Simulation summary

We ran r2SCAN-D4/SMD//B3LYP-D4 with 12 explicit outer waters on the ligand substitution reaction [Au(H2O)4]³⁺ + C2H7NO → [Au(C2H7NO)(H2O)3]³⁺ + H2O in water (ligand, in any protonation state: ethanolamine) (remark: the same calculation in ωB97M-V/SMD missed its lab check; the method's mean absolute error on like measurements is 1.9 log units) and found that its log10 of the stability constant at 25 °C is 12.9.
When the gas-phase ion-pair formation e⁻ + ZrF2(NMe2) → ZrF(NMe2)⁺ + F⁻ + e⁻ is calculated with CCSD(T)//ωB97X-D3(BJ) (remark: not checked against measurements), the thermochemical onset at 0 K is 9.78 eV.
When a surface Si atom (bonded to 3 Si; 0.7 Å below the surface's top heavy atom; one of 4 alike) of clean (100) surface of silicon with p(2×2) ordering of buckled dimers is calculated with r2SCAN ΔSCF on r2SCAN+rVV10 geometries, the ΔBE_initial(Si 2p3/2) vs. substrate peak is 0.54 eV.
We ran rev-vdW-DF2//r2SCAN+rVV10 on the etch step (*Ge)GeCl3 + Cl(g) → *Ge• + GeCl4(g) (Cl• breaking the last Ge-Ge back bond; once the site has reacted with 2 Cl2) on Cl-terminated Ge(100)-(2×1), one Cl per dimer atom (lateral cell area of 1.28 nm²) (remark: r2SCAN+rVV10 missed its lab check on barriers; includes the strain of a crowded layer; semilocal DFT tends to lower or remove radicals' barriers) and found that its activation barrier relative to the adsorbed state is 0.21 eV, its transition-state energy relative to the adsorbed products is 3.22 eV and its overall activation energy with desorption included, taken as the largest climb from any state to a later one is 0.32 eV.